| Crystal | Space group | Functional | Remark | Mixing enthalpy with respect to I4/mmm CsAuBr₃ and I4/mmm CsAuI₃ [meV/atom] |
|---|---|---|---|---|
| Cs₂Au₂I₃Br₃ | Fmm2 | PBE+D3(BJ) | doubtful: it includes the strain energy of another functional's geometry | -1.236 |